Simulation summary

We ran r2SCAN on rhombohedral Gd-Ni compound Gd2Ni17 (space group R-3m) and found that its calculated density is 9.31 g/cm3, its signed distance to the hull of all other phases (positive above) is 18 meV atom⁻¹, its cohesion energy is 4.74 eV/atom and its electronic DOS g(EF) is 1.05 per eV per atom. As measured, Gd2Ni17 (P63/mmc) has a density of 8.796 g/cm³ (from lattice constants).
We ran r2SCAN on BaSrIn2Ge2 (space group P63/mmc) and found that its calculated density is 5.62 g/cm3, its signed distance to the hull of all other phases (positive above) is 13 meV atom⁻¹, its cohesion energy is 3.34 eV/atom and its electronic DOS g(EF) is 0.19 per eV per atom.
When monoclinic NiFeP2S6 (space group C2) is calculated with r2SCAN+rVV10, the magnetization M is 0.00 μ_B/atom.
When tetragonal YOI (space group P4/nmm) is calculated with HSE06, the calculated band gap is 4.44 eV.